Simulation summary

rVV10 run on ordered GaBr₀.₇₅Cl₀.₂₅ (Cm, No. 8) finished: average bond length from Cl to its 2 closest atoms = 2.472 Å, average bond length from Br to its 2 closest atoms = 2.609 Å